Q: What does r²SCAN+rVV10 give for a Cl atom (in AlCl; bonded to Al) of the adsorbed product of the step O-H* + O-AlMeCl* → (O)2AlCl* + CH4 (earlier: AlMe2Cl monomer binds at O-H and loses Me as CH4) on amorphous SiO2 bearing 4.1 OH groups per square nanometer (adsorbed at a surface density of 0.69 × 10¹⁴ per cm²) (remark: one small patch, and a learned potential made the glass; the surface is metastable, as it has a lower form; the product may have lower forms)?
A: The r(Cl-Al) is 2.11 Å and the height above the topmost non-hydrogen atom of the adsorbate-free surface is 1.8 Å.